First-principles data

r2SCAN meta-GGA predicts that intermetallic SrAlSn2 (P2_1/m, No. 11) has a wavelength (dip in reflectance) of 690 nm and a reflectance (dip in reflectance) of 47 %.

r2SCAN meta-GGA gives Sc8PSe4S3 (R-3m, No. 166) a wavelength (dip in reflectance) of 460 nm and a reflectance (dip in reflectance) of 13 %.

r2SCAN meta-GGA gives intermetallic VCr3Mn4 (Pmmm, No. 47) a wavelength (dip in reflectance) of 460 nm and a reflectance (dip in reflectance) of 43 %.

r2SCAN meta-GGA predicts that V2NiB2 (vanadium nickel boride) (P4/mbm, No. 127) has a wavelength (dip in reflectance) of 460 nm and a reflectance (dip in reflectance) of 49 %.

r2SCAN meta-GGA gives intermetallic Ti8Bi (I4/mmm, No. 139) a wavelength (dip in reflectance) of 540 nm and a reflectance (dip in reflectance) of 49 %.

r2SCAN meta-GGA gives intermetallic LaAuZnIn (F-43m, No. 216) a wavelength (dip in reflectance) of 420 nm and a reflectance (dip in reflectance) of 41 %.

r2SCAN meta-GGA gives intermetallic La2Pd3Ga4Sn (P-4m2, No. 115) a wavelength (dip in reflectance) of 740 nm and a reflectance (dip in reflectance) of 52 %.

r2SCAN meta-GGA gives intermetallic AgGaAl (P3m1, No. 156) a wavelength (dip in reflectance) of 520 nm and a reflectance (dip in reflectance) of 76 %.

r2SCAN meta-GGA gives Sc2Mg2Cu2AgZn (P-4m2) a wavelength (dip in reflectance) of 450 nm and a reflectance (dip in reflectance) of 38 %.

r2SCAN meta-GGA gives Y3AuGe3 (yttrium gold germanide) (C2/m, No. 12) a wavelength (dip in reflectance) of 720 nm and a reflectance (dip in reflectance) of 43 %.

r2SCAN meta-GGA predicts that Ca2Pt2Cu (Immm) has a wavelength (dip in reflectance) of 420 nm and a reflectance (dip in reflectance) of 42 %.

r2SCAN meta-GGA predicts that NaRh2O4 (Pnma) has a wavelength (dip in reflectance) of 700 nm and a reflectance (dip in reflectance) of 20 %.